Computed values

amorphous In-Ga-Zn oxide (In:Ga:Zn = 1:4:1), O atom (bonded to 2 Ga and 1 Zn; 3.16 Å from the defect) at interstitial H (charge -1; as H on metal; nearest metals Zn at 1.6 Å, Ga at 1.8 Å, Ga at 2.4 Å, Ga at 2.8 Å and Ga at 2.9 Å) by HSE06 on r²SCAN geometries (remark: such values missed their lab check; a learned potential made the glass; usually not the lowest form at this charge; includes a lasting rearrangement of the glass) → ¹⁷O NMR quadrupolar coupling parameter C_Q 4.72 MHz
oxygen vacancy near the a-Al2O3/a-SiO2 interface, 6.1 Å into the amorphous SiO2 from interface 1, total charge 0, reaction: among the atoms of Si-Si + H2O, a step that breaks O-H and forms Si-H by HSE (remark: one path at one site in one model; may include a change elsewhere in the stack; the start is hardly a minimum; not checked against measurements) → EIS relative to neutral site + H2O(g) -0.34 eV
Mg/Mo co-substituted AlN in the layered hexagonal phase, kept flat, with cation-site fractions of 37.5% and 12.5%, respectively, cell and ions relaxed to zero stress, single Al24Mg18Mo6N48 SQS cell by r²SCAN (remark: the same calculation in HSE06 missed its lab check; a structure wasn't relaxed in its final electronic state; a structure has almost no gap, so the k-mesh may be too coarse) → computed band gap (counting any defect levels) 0.1 eV
short-circuited TiN(111)/Hf0.5Zr0.5O2(001)/TiN(111) capacitor with a polar Pca2_1 film and N-terminated electrodes, 8 cation planes thick, ordered alloy, rock-salt TiN strained to fit the film, abrupt single-domain model, polarization counted from cubic fluorite, with 1/2 O added and 1/2 H added for each outermost cation at its top interface, polarized toward the top interface, at the interface that the polarization points toward by r²SCAN+rVV10 (remark: not checked against measurements; an electrode reconstructed) → area-normalised count of contacts from film hafnium to electrode titanium 5.0 per nm², closest Hf(film)···Ti(electrode) contact 3.19 Å, interatomic distance averaged over Hf(film)···Ti(electrode) contacts 3.49 Å, area-normalised count of contacts from film zirconium to electrode titanium 5.0 per nm², closest Zr(film)···Ti(electrode) contact 3.22 Å, interatomic distance averaged over Zr(film)···Ti(electrode) contacts 3.55 Å